r2SCAN+rVV10 run on GeSi2As3 in No. 12 finished: E_exf = 17.2 meV/Å², energy of exfoliation = 58 meV per atom, ionisation energy I of the free-standing layer = 5.65 eV, single-layer electron affinity = 3.87 eV